Crystal  Symmetry  Case  Method  Remark  γ_surf [J m-2]
(010) orthorhombic Zn3SbTe2 surface  #36  -  r²SCAN+rVV10  -  0.42
LiAg7Hg3Sn4TcTe8Se8  P1  (-111) surface  r²SCAN+rVV10  -  0.37
Nb3Ga  P4/mmm  (100) surface  r²SCAN  -  1.97
(301) tetragonal Na2ZnGeTe4 surface  #82  -  r²SCAN  perhaps lowered by a distortion  0.26
(010) orthorhombic AcVO4 surface  #64  -  r²SCAN  -  0.49
(10-11) rhombohedral Ag3AlSb2S6 surface  #148  -  r²SCAN+rVV10  -  0.41
(021) orthorhombic Al5Ge surface  #65  -  r²SCAN  -  0.83
(001) triclinic YIn30MoSe40S8 surface  #1  -  r²SCAN+rVV10  -  0.35
(021) monazite-type LaVO4 surface  -  -  r²SCAN  -  0.66
ThOs2P2  P4/nmm  (113) surface  r²SCAN  -  1.75
(10-10) hexagonal Sr2Th3Ge3C surface  #193  -  r²SCAN  -  0.97
(10-10) hexagonal SiP2O7 surface  #176  -  r²SCAN+rVV10  -  1.13